Calculated properties

wurtzite GaN (0001) slab model (space group P63mc, 10 cation layers, no substrate), 2×2 cell, with 3 × (F⁻ added on the positive face and H⁺ added on the negative face) per 35 Å² cell by r2SCAN on r2SCAN+rVV10 geometries (remark: not checked against measurements; sensitive to the arrangement of H) -> vacuum level at the polarization's positive face minus that at its negative face 3.76 eV
amorphous mixed oxide of indium, gallium and zinc in the atomic proportions 2:1:1, O atom (bonded to 1 In and 2 Zn at 1.87 to 2.05 Å), defect-free, quenched sample 6 by LAK on r2SCAN geometries (remark: such values missed their lab check; a learned potential made the glass) -> quadrupole coupling C_Q of ¹⁷O 4.53 MHz
gas-phase reaction NbCl5 + H2O → NbCl4(OH) + HCl by r2SCAN-D4//PBE0-D3(BJ) (remark: not checked against measurements) -> reaction enthalpy at 298 K -1.2 kJ/mol
intermediate in the gas-phase ligand-exchange reaction MoOCl4 + Al(CH3)3 → MoO(CH3)Cl3 + Al(CH3)2Cl, singlet, with both the old and the new bonds by PBE0-D3(BJ)//ωB97X-D3(BJ) (remark: not checked against measurements) -> enthalpy at 298 K relative to the separated reactants -44.1 kJ/mol
gas-phase dissociative electron attachment e⁻ + GeMe3(acac) → GeMe2(acac)⁻ (rearranged) + CH3, acac: acetylacetonato by PBE0-D3(BJ)//ωB97X-D3(BJ) (remark: not checked against measurements) -> thermochemical threshold energy at 0 K 1.13 eV
ZrO2, tetragonal, S.G. P42/nmc, N on 3.12% of anion sites, compensating O vacancies on 1.56% of O sites, clamped to the polar phase's (001) plane at +2% biaxial strain, in its own lowest orientation, Zr32O61N2 cell by PBEsol (remark: not checked against measurements; the tetragonal cell is distorted, and is tetragonal only on average) -> shortest edge of the pseudocubic cell 5.144 Å, middle edge of the pseudocubic cell 5.155 Å, longest edge of the pseudocubic cell 5.357 Å
melt-quenched amorphous InGaZnO4 (quench rate 270 K/ps), O atom (neighbours Ga at 1.78 Å (which has 4 O), Zn at 1.94 Å (4 O), Zn at 2.00 Å (3 O); 2.73 Å from the defect) at an O vacancy holding one H (charge +1; as H on metal; the missing O was bonded to 1 In, 1 Ga and 2 Zn; nearest metals Zn at 1.6 Å, In at 2.2 Å, Zn at 2.6 Å, Ga at 3.1 Å and In at 3.4 Å) by HSE06 on r2SCAN geometries (remark: such values missed their lab check; a learned potential made the glass; includes a lasting rearrangement of the glass) -> quadrupole coupling C_Q of ¹⁷O 4.41 MHz, field-gradient asymmetry η 0.67
wurtzite GaN alloyed with Ca and Nb at 33.3% and 16.7% of the cation sites, respectively, stress-free, one quasi-random Ga24Ca16Nb8N48 cell, single domain by r2SCAN (remark: not checked against measurements) -> piezoelectric constant e31 -0.35 C/m², piezoelectric constant e15 -0.18 C/m², piezoelectric constant e31,f of a clamped film -0.70 C/m²